SiH3F adsorbed at the Ru/Si-terminated (110) face of CsCl-type RuSi
functional: detailed balance with unit sticking on optB88-vdW//rev-vdW-DF2
remark: the same calculation in rev-vdW-DF2 missed its lab check on binding energies; some starts fell apart, so it may be short-lived
desorption rate constant at 200 °C, log10(k/s⁻¹): 1.1
desorption rate constant at 300 °C, log10(k/s⁻¹): 3.8
desorption rate constant at 400 °C, log10(k/s⁻¹): 5.6

HF adsorbed on Al/Rh-terminated RhAl(110)
functional: detailed balance with unit sticking on r2SCAN+rVV10//rev-vdW-DF2
remark: the same calculation in rev-vdW-DF2 missed its lab check on binding energies
desorption rate constant at 200 °C, log10(k/s⁻¹): 11.1
desorption rate constant at 300 °C, log10(k/s⁻¹): 11.5
desorption rate constant at 400 °C, log10(k/s⁻¹): 11.7

Al(dmap)Cl2 adsorbed on Al/Ni-terminated NiAl(110), dmap: 1-dimethylamino-2-propoxide
functional: detailed balance with unit sticking on optB88-vdW//rev-vdW-DF2
remark: the same calculation in rev-vdW-DF2 missed its lab check on binding energies; an adsorbate has partly split
desorption rate constant at 200 °C, log10(k/s⁻¹): -1.0
desorption rate constant at 300 °C, log10(k/s⁻¹): 2.3
desorption rate constant at 400 °C, log10(k/s⁻¹): 4.5

Cu(P(CH3)3)Cp adsorbed on Al-terminated θ-CuAl2(001)
functional: detailed balance with unit sticking on optB88-vdW//rev-vdW-DF2
remark: the same calculation in rev-vdW-DF2 missed its lab check on binding energies
desorption rate constant at 200 °C, log10(k/s⁻¹): -2.0
desorption rate constant at 300 °C, log10(k/s⁻¹): 1.4
desorption rate constant at 400 °C, log10(k/s⁻¹): 3.8

CH3I on Mo(321)
functional: detailed balance with unit sticking on r2SCAN+rVV10//rev-vdW-DF2
remark: the same calculation in rev-vdW-DF2 missed its lab check on binding energies
desorption rate constant at 200 °C, log10(k/s⁻¹): 0.1
desorption rate constant at 300 °C, log10(k/s⁻¹): 2.7
desorption rate constant at 400 °C, log10(k/s⁻¹): 4.4

SiCl2 on MnP-type RhSi(011), Si-terminated, in the b < a < c axis setting
functional: detailed balance with unit sticking on RPBE//rev-vdW-DF2
remark: the same calculation in rev-vdW-DF2 missed its lab check on binding energies
desorption rate constant at 200 °C, log10(k/s⁻¹): -2.3
desorption rate constant at 300 °C, log10(k/s⁻¹): 1.0
desorption rate constant at 400 °C, log10(k/s⁻¹): 3.3

NHNH adsorbed on Ir(111)
functional: detailed balance with unit sticking on RPBE//rev-vdW-DF2
remark: the same calculation in rev-vdW-DF2 missed its lab check on binding energies
desorption rate constant at 200 °C, log10(k/s⁻¹): 4.4
desorption rate constant at 300 °C, log10(k/s⁻¹): 6.6
desorption rate constant at 400 °C, log10(k/s⁻¹): 8.2

CH3CH(CH3)NC(CH3)NC(CH3)CH3 on Cu(111)
functional: detailed balance with unit sticking on optB88-vdW//rev-vdW-DF2
remark: the same calculation in rev-vdW-DF2 missed its lab check on binding energies
desorption rate constant at 200 °C, log10(k/s⁻¹): 8.5
desorption rate constant at 300 °C, log10(k/s⁻¹): 10.5
desorption rate constant at 400 °C, log10(k/s⁻¹): 11.8

N2 adsorbed on Si-terminated tetragonal MoSi2(112)
functional: detailed balance with unit sticking on rev-vdW-DF2
remark: this method missed its lab check on binding energies
desorption rate constant at 200 °C, log10(k/s⁻¹): 12.1
desorption rate constant at 300 °C, log10(k/s⁻¹): 12.2
desorption rate constant at 400 °C, log10(k/s⁻¹): 12.2

Rh(acac)(cod) adsorbed on Rh(111), acac: acetylacetonate, cod: 1,5-cyclooctadiene
functional: detailed balance with unit sticking on r2SCAN+rVV10//rev-vdW-DF2
remark: the same calculation in rev-vdW-DF2 missed its lab check on binding energies; the slab's lower magnetic state isn't used
desorption rate constant at 200 °C, log10(k/s⁻¹): -16.0
desorption rate constant at 300 °C, log10(k/s⁻¹): -9.7
desorption rate constant at 400 °C, log10(k/s⁻¹): -5.3

AlBrI2 adsorbed on Al-terminated γ-TiAl(110)
functional: detailed balance with unit sticking on RPBE//rev-vdW-DF2
remark: the same calculation in rev-vdW-DF2 missed its lab check on binding energies; some starts fell apart, so it may be short-lived
desorption rate constant at 200 °C, log10(k/s⁻¹): 4.4
desorption rate constant at 300 °C, log10(k/s⁻¹): 6.6
desorption rate constant at 400 °C, log10(k/s⁻¹): 8.1

O2 adsorbed on the Al/Co-terminated CoAl(110) surface
functional: detailed balance with unit sticking on optB88-vdW//rev-vdW-DF2
remark: the same calculation in rev-vdW-DF2 missed its lab check on binding energies; some starts fell apart, so it may be short-lived
desorption rate constant at 200 °C, log10(k/s⁻¹): -7.9
desorption rate constant at 300 °C, log10(k/s⁻¹): -3.6
desorption rate constant at 400 °C, log10(k/s⁻¹): -0.7

SiI4 adsorbed on Si-terminated TiSi(210) (axes b < c < a)
functional: detailed balance with unit sticking on rev-vdW-DF2
remark: this method missed its lab check on binding energies; an adsorbate has partly split; some starts fell apart, so it may be short-lived
desorption rate constant at 200 °C, log10(k/s⁻¹): -14.2
desorption rate constant at 300 °C, log10(k/s⁻¹): -9.0
desorption rate constant at 400 °C, log10(k/s⁻¹): -5.3

NH3 adsorbed on Al/Sc-terminated Al3Sc(111)
functional: detailed balance with unit sticking on optB88-vdW//rev-vdW-DF2
remark: the same calculation in rev-vdW-DF2 missed its lab check on binding energies
desorption rate constant at 200 °C, log10(k/s⁻¹): 4.9
desorption rate constant at 300 °C, log10(k/s⁻¹): 6.6
desorption rate constant at 400 °C, log10(k/s⁻¹): 7.8

Al(CH3CH(CH2)CH3)2(CH3O) adsorbed on Al-terminated Al3Ta(110)
functional: detailed balance with unit sticking on optB88-vdW//rev-vdW-DF2
remark: the same calculation in rev-vdW-DF2 missed its lab check on binding energies; a bond is so stretched that an adsorbate may be little more than its pieces; some starts fell apart, so it may be short-lived
desorption rate constant at 200 °C, log10(k/s⁻¹): -5.9
desorption rate constant at 300 °C, log10(k/s⁻¹): -1.5
desorption rate constant at 400 °C, log10(k/s⁻¹): 1.5

SiBr3N(CH3)2 adsorbed on Si-terminated t-WSi2(112)
functional: detailed balance with unit sticking on rev-vdW-DF2
remark: this method missed its lab check on binding energies
desorption rate constant at 200 °C, log10(k/s⁻¹): 8.6
desorption rate constant at 300 °C, log10(k/s⁻¹): 10.4
desorption rate constant at 400 °C, log10(k/s⁻¹): 11.6